First-principles data

crystal; symmetry; system; theory; cleavage energy Ecl [J/m2]
GaInSSe; R3m; 2D sheet, 2 layers; SevenNet-0+D3(BJ) (machine-learned potential); 0.30
monoclinic InSe; -; 2D sheet, 2 layers; PBE+D3(BJ); 0.51